With DSH, we obtain for Rb2TeSe2 (Cmc21) a calculated band gap of 1.78 eV.
Calculations on the BaReF6 (11-20) surface (R-3m) (d_slab = 3.7 Å) with HSE06 yield a calculated band gap of 3.91 eV.
With HISS, we obtain for the ordered Sr0.2Ca0.8O (010) surface (C2/m) (d_slab = 6.8 Å) a calculated band gap of 3.85 eV.
With PBEsol, we obtain for a film, in (101) orientation, of BaCo2N2 (approximately 8 Å thick, indexed in the ordered unit cell, with Zn on the outermost Co sites) a calculated band gap of 0.00 eV.
Calculations on Zr6MnIn2 (P-62m) with r2SCAN-L yield a calculated band gap of 0.00 eV.
Calculations on CaF2-type PtAl2 with sX-LDA yield a calculated band gap of 0.00 eV. In the lab, it shows a band gap of 0 eV (a metal, no gap).
Calculations on the Li2MnTeO6 (100) surface (C2) (d_slab = 4.7 Å) with HSE06 yield a calculated band gap of 2.82 eV.
Calculations on the ScTa4Fe5 (110) surface (P4/mmm) (d_slab = 6.4 Å) with HISS yield a calculated band gap of 0.00 eV.